r2SCAN+rVV10 gives Li single atom on pristine 1T-phase PtS₂ monolayer, free-standing (remark: this method missed its lab check) a maximum binding energy over all sites, relative to the free atom (positive = bound) of 2.23 eV, a ΔE_TS for atom permeation, referenced to the gas-phase atom of 0.44 eV, an energy relative to bulk Li at its deepest site of -0.61 eV and an energy of the penetration transition state referenced to bulk Li of 2.06 eV.

DD-PBE0 on HSE06 geometries predicts that a substitutional Zn atom complexed with a substitutional Zn atom (ZnSi–ZnSi) in silicon-I (charge -1, spin 1/2, about C2h symmetry, nucleus: Si with 3 Si at 2.33 to 2.36 Å and 1 Zn at 2.38 Å, with the most spin, mean of 4 alike) (remark: probably depends on the cell's size) has a ∫(ρ↑ − ρ↓) dV over the atom's Voronoi cell of 0.083 electrons.

optB86b-vdW gives a parallel bilayer of InSe sliding from AbbA BccB to AbbA CaaC stacking (under a vertical pressure of 8 GPa, sites lettered from the bottom, anions in capitals) (remark: not checked against measurements; sensitive to the choice of valence shells) a shear-type domain boundary energy (Frenkel-Kontorova) of 1.371 eV/nm, a Frenkel-Kontorova tensile soliton energy of 2.274 eV/nm and a tensile domain wall width (Frenkel-Kontorova model) of 2.33 nm.

r2SCAN+rVV10 gives the etch step (*O)3Si(OH) + SF4(g) → (*O)3SiF + SF3(OH)(g) (SF4 replacing OH) on amorphous SiO₂ slab with an areal density of 4.1 OH per nm² (initial d(Si–O) = 1.59, 1.61, 1.64, 1.65 Å at one Si site, 1.45 nm² supercell) (remark: this method missed its lab check on barriers; one patch of a glass that a learned potential made; one site of one small amorphous model; the surface is metastable, as it has a lower form) an activation energy from the adsorbed state of 1.12 eV, an E_TS relative to the separated reactants of 0.58 eV and a reverse activation energy from the adsorbed products of 1.23 eV.

transition-state theory on ωB97M-V//r2SCAN+rVV10 gives the reaction O-[C3H9Si]* + AlMe2(OiPr) → O-AlMe(OiPr)* + [C3H9Si]Me (AlMe2(OiPr) = isopropoxodimethylaluminium) at a full inhibitor layer of (dimethylamino)trimethylsilane (bound by SiMe3(NMe2) + H* → SiC3H9* + C2H7N; 2.7 per nm²) on amorphous Al2O3 with 7.2 OH per nm² (1.11 nm² cell, gas at 10 Pa) (remark: not checked against measurements; one patch of a glass that a learned potential made; the slab has a lower form; with estimated vibrations) a log10(r_net / s⁻¹) per site at 150 °C, competing reactions neglected of -7.8, a log10(r_net / s⁻¹) per site at 250 °C, competing reactions neglected of -7.5 and a log10(r_net / s⁻¹) per site at 350 °C, competing reactions neglected of -7.2.

r2SCAN+rVV10 gives the reaction 1/2 F2(g) → F(surface) on initially bare CoSi2(111), ending in a Si-Co-Si trilayer, after adsorbing 12.8 F per nm² (1.10 nm² slab cell) (remark: not checked against measurements; a rebuilt layer, which a real surface needn't reach) an average reaction energy from zero to this coverage of -4.29 eV and a coverage-averaged reaction energy, 8.2 nm⁻² → this coverage of -3.99 eV.

TASK gives an N vacancy near the pseudomorphic Al₀.₂₅Ga₀.₇₅N/GaN(0001) interface (GaN (0001) Ga-face against Al₀.₂₅Ga₀.₇₅N, interface 1, 6.0 Å into Al₀.₂₅Ga₀.₇₅N, site bonded to 1 Al + 3 Ga) (remark: one site in one model; the same calculation in HSE06 missed its lab check) an E(+3/+1) − E_V, with E_V of GaN of 0.17 eV, an E(+1/0) − E_V, with E_V of GaN of 2.86 eV and an E(0/-1) − E_V, with E_V of GaN of 3.03 eV.

PBEsol on HSE06 geometries gives a Si dangling bond (backed by two Si and one O) (charge 0; spin moment 1 μB; 0.4 Å into the Si from the Si/SiO2 interface at the channel's lower face; nearest its centre are Si at 0.0 Å, O at 1.7 Å and Si at 2.4 Å) in a stack of HfO₂/SiO₂ (La-doped) on Si(001) (remark: atoms' shifts narrowly missed their lab check; one small model of the interface) an initial-state Si 2p binding energy shift due to the defect, for a single atom 0.0 Å from the defect centre of 0.14 eV, an initial-state O 1s binding energy shift due to the defect, for a single atom 1.7 Å from the defect centre of 0.10 eV, a defect-induced initial-state Si 2p binding-energy shift averaged over 2 atoms 2.4 Å from the defect center of 0.07 eV, an initial-state Si 2p binding energy shift due to the defect, for a single atom 3.1 Å from the defect centre of 0.03 eV, an initial-state Si 2p binding energy shift due to the defect, for a single atom 3.6 Å from the defect centre of 0.02 eV and an initial-state Si 2p binding energy shift due to the defect, for a single atom 3.7 Å from the defect centre of 0.01 eV.

r²SCAN predicts that an interstitial O2 molecule in amorphous In-Zn oxide (In:Zn = 1:1) (charge -1, as a superoxide ion, with O bonded to In at 2.34 Å, In at 2.49 Å, and O bonded to In at 2.27 Å, Zn at 2.44 Å, Zn at 2.45 Å) (remark: a learned potential made the glass) has a distance between the two bonded oxygen atoms of 1.338 angstrom, a highest local vibrational mode frequency of the defect (harmonic, frozen host) of 1080 1/cm and a mean QTAIM charge of those O atoms of -0.44 e.

transition-state theory on r2SCAN+rVV10 predicts that the reaction Mg-O + H2O → Mg-OH + H-O of one molecule with one Mg-O bond in a-CaMgSi₂O₆ (at one 2.01 Å bond picked as typical, with the attacked Mg bonded to 6 O, and the leaving O to 1 Si, 2 Mg and 1 Ca at angles of 100°, 110° and 126° to the bond) (remark: not checked against measurements; a learned potential made the glass; other bonds change too; may be several orders of magnitude too high; the search is unsure in glasses with a metal; includes the molecule's move from another atom, where it may react more easily; the attacked bond doesn't fully break; no tunnelling or back reaction) has a base-10 logarithm of the unimolecular rate constant in s⁻¹ for reaction of the pre-reactive complex at 25 °C of -4.0.

transition-state theory on r2SCAN+rVV10 (no better than guessing on published processes) predicts that the initial uptake of tricarbonyl(2,3-dimethylbutadiene)ruthenium with no inhibitor on bare W(110) versus methylated amorphous SiO2 (a model of SiOCH), with 2.8 Si-CH3 and 1.4 OH per nm² (precursor at 10 Pa) (remark: this method missed its lab check on sticking probabilities; first steps on ideal surfaces, not a film's selectivity; one patch of a glass that a learned potential made; the limits are for a further step that takes 1 s or no time; the slab may have a lower form; this approach missed its lab check on selectivity; uptake on SiOCH may be too low; uptake on W(110) may be too high) has a lower limit of log10 r_uptake(W(110)) − log10 r_uptake(SiOCH) at 250 °C of 12.0, a lower limit of log10 r_uptake(W(110)) − log10 r_uptake(SiOCH) at 350 °C of 11.1, an upper limit of log10 of the uptake rate on W(110) over that on SiOCH at 250 °C of 13.6 and an upper limit of log10 of the uptake rate on W(110) over that on SiOCH at 350 °C of 13.7.

PBEsol ΔSCF on r2SCAN+rVV10 geometries gives a C atom (bonded to 3 H and C; 5.5 Å above the adsorbate-free surface's top heavy atom; one of 3 alike) of intact adsorbed Si(OEt)4 on (2×2)-O/Ru(0001) (0.25 ML, hcp hollow) (at a coverage of 0.99/nm²) (remark: not checked against measurements; the hole is probably overscreened in this small cell; a charge-transfer final state, so the main line may lie higher) a core-level C 1s binding-energy shift (relative to C bonded to 3 H and C in gaseous Si(OEt)4, after adding the adsorbate-free surface's work function) of 1.09 eV.

PBEsol on r2SCAN geometries gives substitutional Co on the Al sublattice at an anti-phase boundary on (112) in RuAl (ruthenium aluminide) (Pm-3m, #221) (R = 1/2[11-1], after in-plane sliding away from the ideal structure) (remark: not checked against measurements; this method finds another magnetic state) a ΔE_seg (site adjacent to the fault plane, nearest position, negative = segregation favored) of -0.794 eV.

B3LYP-D4/C-PCM with no outer waters gives [Cu(C₆H₄NO₂)(H₂O)] (solvent: water) (distorted T-shaped, singlet, ligand bound by 1 carboxyl O and 1 ring N; ligand, in any protonation state: picolinate) (remark: a structure keeps a stray imaginary mode) a length of the bond between Cu and the ring N of the ligand of 1.947 angstrom, a r(Cu–O_carboxyl) of 2.222 angstrom and a copper–water bond length of 1.959 angstrom.

r2SCAN+rVV10 gives the SOCl₂/cubic TaN(100) adsorption system (bare surface, distorted) (coverage 0.65 per nm², reacted: split into SO (on Ta) and 2 × Cl (on Ta), 2 S-Cl bonds opened) (remark: distant slab atoms move, so it may depend on the cell's size; the thin slab distorts; the surface is metastable, as it has a lower form) a Bader charge of the adsorbate, summed over its original atoms of -2.32 e and a work function change upon adsorption of 1.23 eV.

r2SCAN+rVV10 predicts that the reaction BH3(g) → BH2* + H* (dissociative adsorption; BH2 goes to the Ge atom and H to the Ga atom) at the two atoms of one dimer (bare Ge and bare Ga) on clean Ge(001)-2×1 (2.56 nm² cell) has a R(B-Ge) in the transition-state geometry, new bond of 2.02 angstrom, a R(H-Ga) in the transition-state geometry, new bond of 1.58 angstrom, a R(B-H) in the transition-state geometry, bond broken of 2.06 angstrom and a lower bound on ν_imag at the transition state of 467 1/cm.